crystal & space group & system & functional & remark & result & experiment \\
\hline
Au2ZnGa2 & P-3m1, #164 & - & r2SCAN meta-GGA & - & density of states within about 0.2 eV of the Fermi level 0.247 states/eV per atom; Drude plasma energy (mean over directions) 6.240 eV; Drude plasma energy (in the basal plane) 6.199 eV; Drude plasma energy (along c) 6.320 eV; resistivity times mean free path, ρλ (mean over directions) 13.60 10⁻¹⁶ Ω m²; resistivity times mean free path, ρλ (in the basal plane) 14.21 10⁻¹⁶ Ω m² & - \\
Fe3RuGa12 & Amm2 & - & DFT (PBEsol) & - & bulk modulus 119 GPa & - \\
La2Ir2Ni & Immm, #71 & - & TM & doubtful: it includes the strain energy of another functional's geometry & energy of formation -0.46 eV/atom & - \\
ordered CaSn0.5Si0.5As2 & I-4, #82 & - & PET-OMAD-S (machine-learned potential) & - & energy of formation -0.51 eV/atom & - \\
MgSe2 & R-3m, #166 & +1.2% (0001) biaxial strain & r2SCAN meta-GGA & - & lowest optical phonon at the zone centre (negative if imaginary) 90.06 cm⁻¹ & - \\
La2CuAuZn4Ge2 & Amm2, #38 & - & HSE06 hybrid DFT & - & calculated band gap 0.00 eV & - \\
stannite Cu2ZnGeSe4 & I-42m & -1.2% uniaxial strain along [100] & DFT (PBEsol) & - & lowest optical phonon at the zone centre (negative if imaginary) 58.94 cm⁻¹ & - \\
WO3 & Pbcn & +0.5% uniaxial strain along [100] & DSH & - & calculated smallest direct gap 3.607 eV & unstrained WO3 (P21/c): smallest direct gap 3.5 eV (direct optical gap, photoelectrochemical) \\
2H-niobium(IV) selenide & - & - & r2SCAN+SOC & - & density of states within about 0.2 eV of the Fermi level 0.916 states/eV per atom & - \\
CaNi2Ge2 & I4/mmm & - & r2SCAN meta-GGA & - & resistivity times mean free path, ρλ (along c) 11.67 10⁻¹⁶ Ω m² & - \\
LiScPb2O6 & R3, #146 & +0.8% uniaxial strain parallel to [11-20] & HSE06 hybrid DFT & - & calculated smallest direct gap 2.265 eV & - \\
brownmillerite-type C2A & - & - & AM05 & - & calculated smallest direct gap 3.748 eV & - \\